First-principles data

* underdense amorphous InGaZnO₄ of density 5.24 g/cm³, O atom (bonded to 4 Zn; 3.85 Å from the defect) at interstitial H (charge +1; as a hydroxyl; nearest metals Ga at 2.4 Å, Zn at 2.5 Å, In at 2.9 Å, Zn at 2.9 Å and Zn at 3.0 Å): HSE06 on r2SCAN geometries (remark: such values missed their lab check; a learned potential made the glass; includes a lasting rearrangement of the glass) ¹⁷O C_Q 1.19 MHz